C₁₃H₁₃F₂NO₅ (P1̄)
functional: r2SCAN+rVV10
computed lowest direct bandgap: 2.54 eV

SrEuMgWO6 (F-43m)
functional: DFT-HSE06
computed lowest direct bandgap: 1.69 eV